Computed values

When the lithium silver palladium hydride LiAg3Pd2H4 (Amm2) is calculated with DFT-PBE, the volume is 11.4 Å³/atom.
When WFe2Al (Fm-3m) is calculated with DFT-PBE (remark: not the ground state), the net moment is 0.22 μB/atom.
We ran hybrid DFT (HSE06) on a two-dimensional structure of Sc2Se2Te (remark: doubtful) and found that its electron affinity is 4.55 eV.
When the indium gallium nitride InGaN2 (R3m) is calculated with DFT (r2SCAN), the volume is 13.5 Å³/atom.